## β-Si3N4(0001) functionalized with NH2 at 6.0/nm² and NH at 6.0/nm², band of the twist of NH2 bonded to two Si (mixed with the Mo-N stretch of N bonded to Mo and Si; one mode per cell) at the reacting site after the step N-MoF5* + NH3 → N-MoF4(NH2)* + HF (earlier: MoF6 binds at N-H and loses F as HF; one surface proton had also moved), computational cell 1.5 nm² in area
PBEsol results
remark: not checked against measurements; the product may have lower forms; rough, from few k-points
total in-plane IR intensity per cell (both components added): 170 km/mol

## amorphous InGaZnO4 surface carrying 6.9 × 10¹⁴ OH/cm², band of the symmetric Si-Cl stretch of Cl bonded to Si (the 2nd highest in wavenumber of 3 such; one mode per cell) at the reacting site before the step O-H* + O-Si(SiCl3)Cl2* → (O)2Si(SiCl3)Cl* + HCl (earlier: Si2Cl6 binds at O-H and loses Cl as HCl; SiCl3 = trichlorosilyl), computational cell 1.2 nm² in area
PBEsol results
remark: not checked against measurements; one small patch, and a learned potential made the glass
absolute IR intensity A per cell (E-field perpendicular to the surface): 17 km/mol

## SiO2(101) (α-cristobalite, 4.9 single silanols/nm²), band of the bend of OH bonded to Si (mixed with the motion of the slab's own bonds; the lower in wavenumber of 2 such; one mode per cell) at the reacting site after the step O-HfCl3* + N2H4 → O-HfCl2(NHNH2)* + HCl (earlier: HfCl4 binds at O-H and loses Cl as HCl), computational cell 1.6 nm² in area
rev-vdW-DF2 results
remark: not checked against measurements; the product may have lower forms; less sure, as it couples to atoms that were held
absolute IR intensity A per cell (E-field perpendicular to the surface): 100 km/mol

## dimerized Si(100)-(2×1) slab with one Si–NH2 and one Si–H bond per dimer (all Si–NH2 on the same side of the row), band of the rock of CH3 bonded to Si (mixed with the antisymmetric Si-C stretch of CH3 bonded to Si; the 2nd highest in wavenumber of 3 such; 2 modes per cell) at the reacting site after the step N-H* + SiMe3(NMe2) → N-SiMe3* + HNMe2, computational cell 1.2 nm² in area
rev-vdW-DF2 results
remark: not checked against measurements; the product may have lower forms
absolute IR intensity A per cell (E-field perpendicular to the surface): 5.9 km/mol

## Ru(0001), with a quarter layer of O in hcp hollows (2×2), band of the skeletal bend at N bonded to two C, Hf and Ru (one mode per cell) at the reacting site after the step Hf(NMe2)4 → Hf(NMe2)3* + NMe2*, 1.0 nm² cell
PBEsol results
remark: not checked against measurements; the product may have lower forms
absolute IR intensity A per cell (E-field perpendicular to the surface): 1.3 km/mol